Formula & System & Functional & Remark & Activation energy from the adsorbed state [eV] & Transition-state energy minus the sum of the isolated reactant energies [eV] & Energy barrier for the reverse reaction [eV] \\
\hline
(101) face of α-cristobalite SiO$_{2}$ carrying 4.9 NH$_{2}$ per nm² & etch step (*O)2SiF2 + HF(g) → (*O)SiF3 + *OH (HF breaking the Si-O back bond; once the site has reacted with 1 HF), simulation box with 1.63 nm² in-plane area & HSE06-D3(BJ)//r2SCAN+rVV10 & r2SCAN+rVV10 missed its lab check on barriers; the surface is metastable, as it has a lower form & 1.44 & 0.87 & 0.95 \\